{"formula": "Fe2Co5Ni5", "sg": "C2/m", "case": "+1% biaxial strain in the (010) plane", "xc": "r2SCAN", "magnetization M [Bohr magnetons per atom]": 1.53}